With DFT (PBEsol), we obtain for Pt2CuAl (P4/mmm) a bulk modulus B0 of 222 GPa.

Calculations on In2Hf2O7 (C2/m, #12) with HSE06 hybrid DFT yield a formation energy of -2.65 eV per atom.

Calculations on TiS2 (P4_2/mnm, #136) with vdW-DF3-opt2 yield a frequency of the lowest Γ-point optical mode (negative values denote imaginary frequencies) of 41.68 cm^-1.

With PET-OMAD-S (machine-learned potential), we obtain for CaLiPb (I4/mmm, #139) an elastic modulus C44 of 14.23 GPa, a Poisson's ratio νH in the Hill approximation of 0.294, a polycrystalline longitudinal elastic wave velocity vl of 2.988 km/s, a transverse elastic wave velocity in the polycrystal of 1.615 km/s and a Debye temperature (elastic) of 180.6 K.

With HSE06 hybrid DFT, we obtain for Ag2InAlO2Se2 (P1) a frequency of the lowest Γ-point optical mode (negative values denote imaginary frequencies) of 35.83 cm^-1.

Calculations on V2MoRh (Fm-3m, #225) with DFT (PBEsol) yield a bulk modulus B0 of 251 GPa.

Calculations on TaRuO4 (Cmmm) with r2SCAN meta-GGA yield a cell length a of 6.632 Å, a unit-cell parameter b of 6.683 Å, a cell parameter along the c axis of 3.059 Å, a density of 8.475 g/cc and an average nearest-neighbor distance ⟨dNN⟩ of 1.991 Å.

In the lab, S (rhombic α, Fddd) at ambient pressure shows a density of 2.07 g/cm³ (293 K). With HSE06+D3, we obtain for S (Cmme) (at 2 GPa) a cell length a of 3.790 Å, a unit-cell parameter b of 9.434 Å, a cell parameter along the c axis of 4.967 Å, a density of 2.398 g/cc, an average nearest-neighbor distance ⟨dNN⟩ of 1.857 Å and a shortest S–neighbor distance in the first coordination shell of 1.857 Å.

Calculations on BaSnS3 (R-3c, #167) with SevenNet-0 (machine-learned potential) (remark: without LO-TO splitting) yield an ω_max(Γ) of 324 cm^-1.

Calculations on Cu2SbTe (Amm2, #38) with OFR2 yield a formation energy of 0.04 eV per atom.

Calculations on Cu3NbSeTe3 (R3m, #160) with HSE06 hybrid DFT yield a theoretical E_gap of 1.52 eV.

With r²SCAN+SOC, we obtain for HfTi2InB (P4/mmm, #123) an electronic DOS in a window of about ±0.2 eV centered on the Fermi energy of 0.625 states/eV per atom.

With PET-OMAD-S (machine-learned potential), we obtain for GaAl4AsSb4 (R3m, #160) (remark: without LO-TO splitting) an ω_max(Γ) of 348 cm^-1.

Calculations on LaCO3F (P-62m, #189) (shear strain of +2.4% between the [0001] and [11-20] directions) with WC yield a theoretical E_gap of 4.13 eV.

Calculations on Ag4SiGeSe6 (Cm, #8) with DFT (PBEsol) yield a volume of 24.5 Å3/atom.

Calculations on Zn2GeSiN4 (I-42m, #121) with DFT (PBEsol) (remark: without LO-TO splitting) yield an ω_max(Γ) of 778 cm^-1.